Simulation summary

Calculations on an O atom (neighbours Ga at 1.80 Å (which has 4 O), Zn at 1.95 Å (4 O), In at 2.13 Å (5 O)) in amorphous InGaZnO4 of low density (4.75 g/cm³) (defect-free, quenched sample 7, 1 eV broadening, energy scale calibrated to ZnO's measured peak) with LAK with a full core hole on r²SCAN geometries (remark: not checked against measurements; a learned potential made the glass) yield an O K-edge σ_abs at peak 1 of 2 of 0.96 Mb and an O K-edge absorption cross section at the 2nd of 2 peaks of 0.46 Mb.
Calculations on a C atom (bonded to 2 H, O and C; C-O 1.44 Å, C-C 1.51 Å; one of 2 alike) of intact adsorbed Si(OEt)4 on Mo(110), with half a layer of O in threefold hollows (2×1) (coverage 0.89 per nm²) with r²SCAN ΔSCF on r²SCAN+rVV10 geometries (remark: not checked against measurements; at best metastable, as a reacted form is lower; the hole is probably overscreened in this small cell) yield a core-level C 1s binding-energy shift (relative to C bonded to 2 H, O and C in gaseous Si(OEt)4, after adding the adsorbate-free surface's work function) of -0.05 eV and a final-state (screening) part of the C 1s shift (relative to C bonded to 2 H, O and C in gaseous Si(OEt)4, after adding the adsorbate-free surface's work function) of -1.32 eV.
With RPBE on r²SCAN+rVV10 geometries, we obtain for a shorted thin-film capacitor of wurtzite-structured Al0.67Sc0.33N(0001) with Ti-terminated TiN(111) as top and bottom electrodes (8 cation planes thick, ordered alloy with zigzag chains of the rarer cation, rock-salt TiN strained to fit the film, single domain, with 1/3 O added for each outermost cation at its top interface, polarized away from the top interface) (remark: not checked against measurements; the electrode is strained by up to 5.6%; an interface reacted; sensitive to spin; carriers spilled into the film in r2SCAN+rVV10, so barriers and fields reflect a pinned band edge, not the interface) a shift in the top-electrode electron injection barrier, referenced to the stoichiometric interface of -0.88 eV.
With r²SCAN, we obtain for a Ga atom (bonded to 4 O; 2.85 Å from the defect) at interstitial H (charge -1; as H on metal; nearest metals Ga at 1.5 Å, Ga at 2.5 Å, Ga at 2.8 Å, Ga at 2.9 Å and Ga at 2.9 Å) in gallium zinc oxide (amorphous, 5 Ga per 1 Zn) (remark: such values missed their lab check; a learned potential made the glass; usually not the lowest form at this charge; includes a lasting rearrangement of the glass) a gallium-71 quadrupolar coupling C_Q of -22.0 MHz and a quadrupole asymmetry parameter η of 0.89.
With PBEsol on HSE06 geometries, we obtain for C on B's site next to a vacancy of B in BN (F-43m) (charge -1, spin 1/2, about Cs symmetry, nucleus: N with 3 B at 1.47 to 1.48 Å, 2.75 Å from the atom with the most spin, mean of 2 alike) a ¹⁴N Fermi contact hyperfine constant of 12.4 MHz, an axial part b of the ¹⁴N hyperfine interaction (A∥ = a_iso + 2b) of 7.01 MHz, a ¹⁴N quadrupole coupling constant e²qQ/h of -2.06 MHz and a ∫(ρ↑ − ρ↓) dV over the atom's Voronoi cell of 0.134 electrons.
Calculations on an O atom (neighbours Ga at 1.80 Å (which has 4 O), Ga at 1.85 Å (4 O), In at 2.24 Å (6 O); 1.92 Å from the defect) at an O vacancy (charge +2; the missing O was bonded to 3 Ga; nearest metals Ga at 2.2 Å, Ga at 2.5 Å, Ga at 2.6 Å, Ga at 2.8 Å and Ga at 3.1 Å) in indium gallium oxide (amorphous, 2 In per 1 Ga) (1 eV broadening, energy scale calibrated to ZnO's measured peak) with r²SCAN with half a core hole (remark: not checked against measurements; a learned potential made the glass; the structure isn't a minimum in HSE06) yield an O K-edge σ_abs at peak 1 of 4 of 1.13 Mb, an O K-edge absorption cross section at the 2nd of 4 peaks of 0.84 Mb, an O K-edge XANES peak cross-section (peak 3 of 4) of 0.58 Mb and an absolute height of the 4th of 4 oxygen K-edge XAS peaks of 0.51 Mb.
With GGA-PBEsol, we obtain for wz-AlN:Li,Ti with 8.33% Li and 16.7% Ti as percentages of all cation sites (stress-free, one quasi-random Al36Ti8Li4N48 cell, lowest unconstrained path found for polarization reversal in 48 formula units) (remark: not checked against measurements) a barrier height for polarization switching of 63.5 meV per formula unit.
Calculations on Bi diffusing by the vacancy mechanism in Al (Fm-3m) (on Al's site, paired with a vacancy of Al) with PBEsol on r²SCAN geometries (remark: the same calculation in r2SCAN missed its lab check on differences between solutes) yield an intrinsic diffusion activation energy (equilibrium vacancies) of 0.91 eV and a diffusion activation energy at constant vacancy concentration of 0.22 eV.
Calculations on an O vacancy near the interface of Al2O3/SiO2 on Si(001) (2.2 Å into the amorphous SiO2 from interface 3, the second interface of SiO2 with Al2O3, at a site bonded to 1 Al + 1 Si) with HSE (remark: one site in one model; one charge is only metastable; this method missed its lab check) yield an energy of the +1/0 charge transition level above the valence-band maximum of silicon of -1.32 eV, an E_CBM(Si) − ε(+1/0) of 2.44 eV, a (+1/0) charge transition level above the a-Al2O3 VBM of 1.85 eV, a thermodynamic transition level (+1/0), energy below the conduction band minimum of amorphous Al2O3 of 3.59 eV, a (+1/0) charge transition level above the a-SiO2 VBM of 2.33 eV and a thermodynamic transition level (+1/0), energy below the conduction band minimum of amorphous SiO2 of 5.14 eV.
With r²SCAN+rVV10, we obtain for polar orthorhombic (Pca21) ZrO2 with La on 3.12% of the cation sites and H on 1.56% of the anion sites (stress-free, one quasi-random Zr31LaO63H cell, single domain, axis 1 the long one and 3 along the polarization as counted from fluorite) (remark: not checked against measurements) a piezoelectric constant e33 of -1.66 C/m2, a piezoelectric constant e31 of -1.69 C/m2, a piezoelectric constant e32 of -1.86 C/m2, a piezoelectric constant e15 of -0.26 C/m2 and a piezoelectric constant e24 of 0.68 C/m2.
With r²SCAN, we obtain for the Ti_i defect in zinc-blende BAs (in the lowest form on its migration path) (remark: not checked against measurements) a V_rel (q = 0) of 16.3 Å³.
With harmonic transition-state theory on r²SCAN+rVV10//rev-vdW-DF2, we obtain for the reaction N2H4* → NH2NH* + H* on Ru(0001) precovered with 3.1 Me-amd per nm² (1.59 nm² cell, Me-amd: N,N'-dimethylacetamidinate) (remark: the same calculation in rev-vdW-DF2 missed its lab check on clean surfaces' barriers) a lg(k_fwd/s⁻¹) at 200 °C of 6.5, a lg(k_fwd/s⁻¹) at 300 °C of 7.7, a lg(k_fwd/s⁻¹) at 400 °C of 8.5 and a log10 of the site-normalized backward rate constant in s⁻¹ at unit coverages, 300 °C of -1.0.
With r²SCAN+rVV10, we obtain for the band of the bend of OH bonded to Si (mixed with the Si-O stretch of OH bonded to Si; motion of the slab's own bonds; one mode per cell) at the reacting site after the step O-HfBr3* + H → O-HfBr2* + HBr (earlier: HfBr4 binds at O-H and loses Br as HBr) on α-cristobalite SiO2(101) surface with 4.9 single silanol groups per nm² (1.6 nm² cell) (remark: such values missed their lab check in r2SCAN+rVV10; the product may have lower forms) a harmonic frequency of 924 cm-1.
With r²SCAN, we obtain for the Y_Hf–Al_Zr center in ordered Hf0.5Zr0.5O2 (Pc) (polar orthorhombic phase, Hf and Zr in alternate (001) planes, charge 0) a QTAIM charge of a single O atom 4.0 Å away from the defect centre of -1.35 e and a QTAIM charge of a single Hf atom 4.5 Å away from the defect centre of 2.65 e.
With RPBE on r²SCAN geometries, we obtain for Y migration by the vacancy mechanism in NbSi2 (P6222) (on Nb's site, paired with a vacancy of Nb) (remark: not checked against measurements) a binding energy of the solute–vacancy pair (positive values mean binding) of 0.24 eV.
Calculations on the band of the Si-H stretch of SiH bonded to three Si (one mode per cell) at the reacting site before the step O-H* + O-HfCl3* → (O)2HfCl2* + HCl (earlier: HfCl4 binds at O-H and loses Cl as HCl) on Si(100)-(2×1), with one OH and one H on each dimer, and every OH on the same side of the row (1.2 nm² cell) with GGA-PBEsol yield an average length of the stretching bonds of 1.502 angstrom.
Calculations on the band of the rock of NH2 bonded to two Si (one mode per cell) at the reacting site before the step N-MoCl4* + NH3 → N-MoCl3(NH2)* + HCl (earlier: MoCl5 binds at N-H and loses Cl as HCl; one surface proton had also moved) on β-Si3N4(0001) with 6.0 NH2 and 6.0 NH per nm² (1.5 nm² cell) with r²SCAN+rVV10 (remark: such values missed their lab check in r2SCAN+rVV10; less sure, as it couples to atoms that were held) yield a harmonic wavenumber ν̃ of the deuterated analogue (D instead of H) of 606 cm-1.
With BEEF-vdW on rev-vdW-DF2 geometries, we obtain for an ordered monolayer of the thiol C12H10S (R-SH → RS* + H*, R = biphenyl-4-yl, H* on a surface anion) on bare GaN(10-10) (4.06 molecules per nm², 2 per cell) (remark: not checked against measurements) a monolayer formation energy per molecule from the uncoated substrate and the vapor (negative values favorable) of -2.90 eV.
Calculations on a single Hf adatom at a type-A step edge (square microfacet) of Pt(111) with r²SCAN+rVV10 (remark: the adatom is metastable, as it's lower once it enters or rearranges the surface; the slab's magnetism may be an artefact) yield an energy at the lower step edge relative to the terrace of -1.602 eV.
Calculations on interstitial oxygen near the interface between amorphous Al2O3 and the underlying amorphous SiO2 (2.7 Å into the amorphous Al2O3 from interface 1, bonded to 1 Al + 1 Si at charge 0, bonded to 3 Al at charge -2) with HSE (remark: one site in one model; its depth differs with its charge; this method missed its lab check) yield a one third of the trace of the 17O hyperfine tensor A, atom with the most spin, charge state -1 of -61.1 MHz.
With GGA-PBEsol, we obtain for a single Ta adatom on bare RuAl(110) (unreacted with the surface) (remark: the same calculation in r2SCAN+rVV10 missed its lab check) an atomic binding energy to the surface, referenced to the atom in vacuum (positive if bound) of 8.25 eV.
Calculations on the Ir_Mg defect in normal spinel MgAl2O4 with DD-RSH-CAM yield a photoluminescence linewidth at room temperature for recombination of a conduction-band electron with the defect in charge state +1 of 0.87 eV.
Calculations on Mg-substituted polar orthorhombic Hf0.5Zr0.5O2 with Mg on 3.12% of cation sites, having compensating vacancies on 1.56% and uncompensated vacancies on 1.56% of its O sites (stress-free, one quasi-random Zr16Hf15MgO62 cell, uniform polarization reversal with oxygen crossing the cation planes, through Pbcm) with r²SCAN+rVV10 (remark: not checked against measurements) yield a barrier height for polarization switching of 141.8 meV per formula unit, a reaction energy of polarization switching, E_final − E_initial, without dopant rearrangement of 7.5 meV per formula unit and a switched charge density along c divided by two (P_s) of 66.5 μC/cm².
Calculations on the C_S–C_S center in 2H-WS2 (P63/mmc) (2H polytype, at the measured lattice, charge -2, D3h symmetry, local vibrational mode: the 2nd highest of 5, shared by the defect's C and C, 2-fold degenerate) with HSE yield a harmonic vibrational frequency of 744 cm-1.
With HSE06 on r²SCAN geometries, we obtain for an O atom (bonded to 1 In and 3 Ga; 2.81 Å from the defect) at an O vacancy holding one H (charge +1; as H on metal; the missing O was bonded to 1 In and 2 Ga; nearest metals Ga at 2.0 Å, In at 2.1 Å, Ga at 3.0 Å, Ga at 3.1 Å and Ga at 3.6 Å) in amorphous In-Ga oxide (In:Ga = 1:5) (remark: such values missed their lab check; a learned potential made the glass) a ¹⁷O QCC (C_Q) of 3.02 MHz.
With r²SCAN, we obtain for an O atom (bonded to 2 In and 2 Zn; 3.11 Å from the defect) at an O vacancy holding one H (charge +1; as H on metal; the missing O was bonded to 1 In and 2 Zn; nearest metals Zn at 1.7 Å, Zn at 1.9 Å, In at 2.2 Å, Zn at 3.3 Å and Zn at 3.5 Å) in indium zinc oxide (amorphous, 1 In per 1 Zn) (remark: such values missed their lab check; a learned potential made the glass) a ¹⁷O QCC (C_Q) of 1.24 MHz and a quadrupole asymmetry parameter η of 0.58.
With G0W0@ωB97X-D3(BJ)//ωB97X-D3(BJ), we obtain for gaseous IrH (name: iridium monohydride) (remark: not checked against measurements) an electron binding energy of occupied level 1, numbered downward from the highest with degenerate levels taken together of 8.2 eV, an electron binding energy of occupied level 2, numbered downward from the highest with degenerate levels taken together of 8.5 eV, an electron binding energy of occupied level 3, numbered downward from the highest with degenerate levels taken together of 9.1 eV, an electron binding energy of occupied level 4, numbered downward from the highest with degenerate levels taken together of 9.3 eV, an electron binding energy of occupied level 5, numbered downward from the highest with degenerate levels taken together of 10.1 eV and an electron binding energy of occupied level 6, numbered downward from the highest with degenerate levels taken together of 12.2 eV.
Calculations on an O vacancy with added 2 H near the interface of Al-doped HfO2/SiO2 on Si(001) (0.5 Å into the amorphous SiO2 from interface 2, the first interface of SiO2 with HfO2) with r²SCAN (remark: one site in one model; includes a wider rearrangement of the stack; not checked against measurements) yield a binding energy (positive if bound) relative to 2 separate atoms of interstitial H 2.4 Å into the amorphous SiO2 (Fermi level at mid-gap of Si) of -0.76 eV and a binding energy (positive if bound) relative to 2 separate atoms of interstitial H 2.4 Å into the amorphous SiO2 (Fermi level at the CBM of Si) of -1.52 eV.
Calculations on the V_Al–Si_Al center in wurtzite AlN (P63mc) (charge +1, spin 3/2, about C1 symmetry, nucleus: N with 3 Al at 1.87 to 1.89 Å, 3.52 Å from the atom with the most spin, mean of 2 alike) with HSE (remark: the ground state is unsure) yield a ¹⁴N Fermi contact hyperfine constant of 9.13 MHz, an axial part b of the ¹⁴N hyperfine interaction (A∥ = a_iso + 2b) of 12.4 MHz, a ¹⁴N quadrupole coupling constant e²qQ/h of 5.50 MHz, a η of 0.02, a ∫(ρ↑ − ρ↓) dV over the atom's Voronoi cell of 0.826 electrons and a l = 0 projected spin population in the atom's PAW sphere of 0.020 electrons.
With HSE, we obtain for the Y_Hf–Ti_Hf center in baddeleyite-type HfO2 (charge 0, spin 1/2, about C1 symmetry, nucleus: O with 3 Hf at 2.05 to 2.13 Å, 2.72 Å from the atom with the most spin) (remark: a lower, rearranged state exists) a smallest-magnitude principal value of the ¹⁷O hyperfine tensor of 0.05 MHz, a ¹⁷O principal hyperfine coupling constant (middle by magnitude) of 0.21 MHz, a ¹⁷O HFC principal value A_ii (greatest in magnitude) of -13.6 MHz and a core-polarization contribution to the ¹⁷O isotropic hyperfine coupling constant of 3.62 MHz.
With r²SCAN+rVV10, we obtain for the ligand transfer F* + Hacac → acac* + HF, which hands acac to a top In atom (originally bonded to 3 O and 3 F) on fluorinated (111)-oriented slab of bixbyite In2O3 with 3.4 × 10¹⁴ fluorine atoms per cm² (1.78 nm² cell) (remark: the reagent may bind far more strongly at the surface's O) a zero-point energy correction to the pre-reaction adsorption energy of 0.03 eV.
With optB88-vdW//rev-vdW-DF2, we obtain for the reaction CoCp(CO)2* → CoCp(CO)* + CO* on Si-terminated CoSi2(111) precovered with 8.1 Cl per nm² (1.49 nm² cell) (remark: the same calculation in rev-vdW-DF2 missed its lab check on clean surfaces' barriers; the surface itself rearranges) an E_a from the adsorbed reactant of 1.44 eV and an energy of the activated complex relative to the reactant in the gas phase of 0.81 eV.